Simulation summary

amorphous Ge40S33Te27
functional: r2SCAN+rVV10
remark: a learned potential made the glass
density: 4.28 g/cm³

a-Al0.52B0.48O0.61N0.59
functional: r2SCAN+rVV10
remark: a learned potential made the glass
density: 2.656 g/cm³
Young's modulus: 138.691 GPa
mean coordination of the cations: 3.693
mean bond length: 1.683 Å
formation energy: -1.976 eV/atom

Mo72Al28 metallic glass
functional: r2SCAN meta-GGA
remark: a learned potential made the glass
density: 8.087 g/cm³
mean coordination: 12.627
mean bond length: 2.841 Å
formation energy: 0.091 eV/atom

Zr75Ti18Si7 metallic glass
functional: r2SCAN meta-GGA
remark: a learned potential made the glass; some cells are partly ordered
density: 6.10 g/cm³

a-Sb60Se34Ge6
functional: r2SCAN+rVV10
remark: a learned potential made the glass
density: 5.708 g/cm³
Young's modulus: 28.190 GPa
mean coordination: 2.887
mean bond length: 2.753 Å
formation energy: -0.027 eV/atom

a-Se50Sb35Ag15
functional: r2SCAN+rVV10
remark: a learned potential made the glass
density: 5.84 g/cm³

a-TiO2-ZrO2-SiO2 (27 mol% ZrO2 and 8 mol% SiO2, balance TiO2)
functional: r2SCAN+rVV10
remark: a learned potential made the glass
density: 4.320 g/cm³
Young's modulus: 120.869 GPa
mean coordination of the cations: 5.802
mean bond length: 1.989 Å
formation energy: -3.353 eV/atom

amorphous Mo67Si33
functional: r2SCAN meta-GGA
remark: a learned potential made the glass; some cells are partly ordered
density: 8.20 g/cm³

amorphous SiO2/Al2O3-doped ZrO2 (12.8 mol% SiO2 and 7 mol% Al2O3)
functional: r2SCAN+rVV10
remark: a learned potential made the glass
density: 4.928 g/cm³
Young's modulus: 135.493 GPa
mean coordination of the cations: 6.000
mean bond length: 2.061 Å
formation energy: -3.514 eV/atom

a-SrO-SiO2-Al2O3 (42.7 mol% SiO2 and 12.4 mol% Al2O3, balance SrO)
functional: a learned potential
density: 3.395 g/cm³
number density: 67.451 atoms/nm³
mean coordination of the cations: 5.188

amorphous SiO2/Al2O3-doped SnO2 (12.5 mol% SiO2 and 4.2 mol% Al2O3)
functional: r2SCAN+rVV10
remark: a learned potential made the glass
density: 5.95 g/cm³

a-Se53Ge40Si7
functional: a learned potential
density: 4.387 g/cm³
number density: 36.254 atoms/nm³
mean coordination: 2.954

a-Se67Si33
functional: r2SCAN+rVV10
remark: a learned potential made the glass
density: 3.247 g/cm³
Young's modulus: 12.013 GPa
mean coordination: 2.663
mean bond length: 2.292 Å
formation energy: -0.390 eV/atom

a-Ge44Te30Sb20As6
functional: r2SCAN+rVV10
remark: a learned potential made the glass
density: 5.62 g/cm³

a-Ta2O5-Nb2O5 (43 mol% Nb2O5, balance Ta2O5)
functional: r2SCAN+rVV10
remark: a learned potential made the glass
density: 5.866 g/cm³
Young's modulus: 79.328 GPa
mean coordination of the cations: 5.506
mean bond length: 1.953 Å
formation energy: -2.941 eV/atom

a-In2O3-MgO-Al2O3 (43.8 mol% In2O3 and 10 mol% Al2O3, balance MgO)
functional: r2SCAN+rVV10
remark: a learned potential made the glass
density: 5.51 g/cm³

amorphous Si71Al29 oxynitride with 65% N
functional: r2SCAN+rVV10
remark: a learned potential made the glass
density: 2.905 g/cm³
Young's modulus: 184.234 GPa
mean coordination of the cations: 4.060
mean bond length: 1.755 Å
formation energy: -1.727 eV/atom

a-SiO2-Ta2O5-MgO (24.2 mol% Ta2O5 and 22.4 mol% MgO, balance SiO2)
functional: a learned potential
density: 4.532 g/cm³
number density: 68.973 atoms/nm³
mean coordination of the cations: 4.721

amorphous Li2O/CaO-doped SiO2 (11.1 mol% Li2O and 6.7 mol% CaO)
functional: r2SCAN+rVV10
remark: a learned potential made the glass
density: 2.31 g/cm³

a-SnO2-Ga2O3-HfO2-SiO2 (11.1 mol% Ga2O3, 11.1 mol% HfO2 and 8.9 mol% SiO2, balance SnO2)
functional: r2SCAN+rVV10
remark: a learned potential made the glass
density: 6.30 g/cm³

amorphous Si14Ge9Se77
functional: a learned potential
density: 3.602 g/cm³
number density: 30.432 atoms/nm³
mean coordination: 2.462

amorphous Si66Y34 oxynitride with 62% N
functional: r2SCAN+rVV10
remark: a learned potential made the glass
density: 3.828 g/cm³
Young's modulus: 150.500 GPa
mean coordination of the cations: 4.766
mean bond length: 2.004 Å
formation energy: -2.068 eV/atom

amorphous silicon boron aluminum oxynitride (B/(Si+B+Al) = 0.32, Al/(Si+B+Al) = 0.09, N/(N+O) = 0.06)
functional: r2SCAN+rVV10
remark: a learned potential made the glass
density: 2.163 g/cm³
Young's modulus: 60.700 GPa
mean coordination of the cations: 3.653
mean bond length: 1.575 Å
formation energy: -2.703 eV/atom

amorphous As17Ge11Si10Se62
functional: r2SCAN+rVV10
remark: a learned potential made the glass
density: 3.918 g/cm³
Young's modulus: 13.232 GPa
mean coordination: 2.593
mean bond length: 2.371 Å
formation energy: -0.210 eV/atom

amorphous Ge35As28Se37
functional: r2SCAN+rVV10
remark: a learned potential made the glass
density: 4.76 g/cm³

a-Si0.9Mg0.1O1.27N0.42
functional: r2SCAN+rVV10
remark: a learned potential made the glass
density: 2.49 g/cm³

a-Al2O3-Sc2O3-La2O3 (28 mol% Sc2O3 and 18 mol% La2O3, balance Al2O3)
functional: r2SCAN+rVV10
remark: a learned potential made the glass
density: 4.039 g/cm³
Young's modulus: 113.224 GPa
mean coordination of the cations: 5.267
mean bond length: 2.064 Å
formation energy: -3.485 eV/atom

amorphous Sb48Ge16Se29S7
functional: r2SCAN+rVV10
remark: a learned potential made the glass
density: 5.236 g/cm³
Young's modulus: 23.875 GPa
mean coordination: 2.870
mean bond length: 2.662 Å
formation energy: -0.047 eV/atom

a-Se49Sb45Ge6
functional: r2SCAN+rVV10
remark: a learned potential made the glass
density: 5.33 g/cm³

amorphous Hf35Ta24Si22La19 oxide
functional: r2SCAN+rVV10
remark: a learned potential made the glass
density: 6.971 g/cm³
Young's modulus: 97.453 GPa
mean coordination of the cations: 5.837
mean bond length: 2.104 Å
formation energy: -3.405 eV/atom

a-As29S28.4Ge26Se16.6
functional: a learned potential
density: 3.821 g/cm³
number density: 36.616 atoms/nm³
mean coordination: 2.807

a-S34Se34Ge26Sb6
functional: a learned potential
density: 3.436 g/cm³
number density: 32.364 atoms/nm³